Crystal; Symmetry; System; Theory; Remark; Result
MgGa2SnN4; Pmm2, #25; -; r2SCAN+D3(BJ); doubtful; directional harmonic mean hole mass ⟨1/m_h*⟩⁻¹ 1.211 m0
ordered MgSe0.75Te0.25; R3m, #160; -; DFT-PBEsol; -; "elastic stiffness constant C13 30.10 GPa; elastic stiffness constant C33 71.94 GPa; elastic stiffness constant C44 11.65 GPa; Poisson's ratio (Hill) 0.356; polycrystalline P-wave velocity 4.259 km s⁻¹; speed of sound (shear waves, polycrystal) 2.012 km s⁻¹"
ordered CdGeP1.5As0.5; C2, #5; -; hybrid DFT (HSE06); -; formation energy -0.16 eV per atom
MgCdSSe; Pmm2; -; BEEF-vdW; -; theoretical lowest direct band-gap energy E_dir 1.614 eV
orthorhombic tin selenide; Pnma, #62; -0.8% uniaxial strain parallel to [100]; DFT (LDA); without LO-TO splitting; ω_max(Γ) 186 cm-1
CsLiI2; P4/nmm; -3% uniaxial strain along [001]; GAM; -; "minimum optical phonon frequency ω_min at the Γ point (imaginary modes negative) 12.53 cm-1; orientationally averaged electronic relative permittivity ε_r,∞ 3.071; mean long-wavelength refractive index 1.752; birefringence n_∥ − n_⊥ relative to the optic axis -0.026"
V5Fe; Cmmm; -; DFT-PBEsol; -; Debye characteristic temperature from elastic data 452.1 K
Ag2Zn2In2Se5S; P1; -; hybrid DFT (HSE06); -; theoretical bandgap 0.98 eV